Calculated properties

## NiAl(110) on HfO2(−111) (baddeleyite structure)
r2SCAN+rVV10 with HSE06 band edges results
Schottky barrier height for electrons: 1.95 eV

## Fm-3m ZrN(100) on P63mc MgTe(10-10)
r2SCAN+rVV10 with HSE06 band edges results
remark: this method failed a lab check: a barrier's change between two metals on one substrate
Schottky barrier height for electrons: 0.84 eV
Schottky barrier height for holes: 2.28 eV

## TiAl2 on CdTe(110)
r2SCAN with HSE06 band edges results
remark: this method failed its lab check
Schottky barrier height for electrons: -0.04 eV
Schottky barrier height for holes: 1.28 eV

## I4/mmm Mn2Au(001) on Pnma BaCl2(100)
r2SCAN+rVV10 with HSE06 band edges results
remark: this method failed a lab check: a barrier's change between two metals on one substrate
Schottky barrier height for electrons: 1.62 eV
Schottky barrier height for holes: 4.63 eV

## film of ZrVSi on H-terminated diamond(100)
r2SCAN with HSE06 band edges results
remark: this method failed its lab check
Schottky barrier height for electrons: 4.94 eV
Schottky barrier height for holes: 0.35 eV

## RuAl(111)/SiO₂(110) [I4̄2d]
r2SCAN+rVV10 with HSE06 band edges results
remark: this method failed a lab check: a barrier's change between two metals on one substrate
Schottky barrier height for electrons: 3.08 eV
Schottky barrier height for holes: 4.74 eV

## amorphous Ti₀.₈Ga₀.₂O₁.₆₃N₀.₁₈ on a GaN substrate
r2SCAN with hybrid band edges results
remark: a learned potential made the glass; this method failed a lab check: barrier for electrons
CBO (barrier for electrons): 0.575 eV

## amorphous Y₀.₆Al₀.₄O₁.₅ on a GaN substrate
r2SCAN with hybrid band edges results
remark: a learned potential made the glass; this method failed a lab check: barrier for electrons
CBO (barrier for electrons): 1.864 eV

## Fm-3m AcH2(110) on Pbcn MgTe2O5(001)
r2SCAN+rVV10 with HSE06 band edges results
remark: this method failed a lab check: a barrier's change between two metals on one substrate
Schottky barrier height for electrons: 1.59 eV
Schottky barrier height for holes: 1.68 eV

## VPt3 on 3C-SiC(110)
r2SCAN with HSE06 band edges results
remark: this method failed its lab check
Schottky barrier height for electrons: 0.66 eV
Schottky barrier height for holes: 1.57 eV

## Fm-3m PaAs(100) on I41/amd BaCu2O2(001)
r2SCAN+rVV10 with HSE06 band edges results
remark: this method failed a lab check: a barrier's change between two metals on one substrate
Schottky barrier height for electrons: 0.07 eV
Schottky barrier height for holes: 2.52 eV

## Pt in place of Ti at the interface of TiSi(111) on Si(001), 1.12×10¹⁴ per cm²
HSE06 results
remark: another sort of site lies lower; a nearly equal site gives another shift; an idealized interface; the same calculation in r2SCAN failed its lab check
electron Schottky barrier height: 0.47 eV
p-type Schottky barrier height: 0.68 eV

## Li(100)/SrZnF₄(001)
r2SCAN+rVV10 with HSE06 band edges results
remark: this method failed a lab check: a barrier's change between two metals on one substrate
Schottky barrier height for electrons: 1.38 eV
Schottky barrier height for holes: 6.27 eV

## monolayer antimonene on NbS2
r2SCAN+rVV10 with HSE06 band edges results
remark: this method failed a lab check: a barrier's change between two contacts, against spectra
Schottky barrier height for electrons: 1.466 eV
Schottky barrier height for holes: 0.003 eV

## I4/mcm CoSn2(110) on P-3m1 BaMg2As2(0001)
r2SCAN+rVV10 with HSE06 band edges results
remark: this method failed a lab check: a barrier's change between two metals on one substrate
Schottky barrier height for electrons: 0.94 eV
Schottky barrier height for holes: 0.63 eV

## Sb(0001)–SrO-terminated cubic perovskite-type SrTiO₃(001) interface
r2SCAN+rVV10 with HSE06 band edges results
Schottky barrier height for electrons: 2.35 eV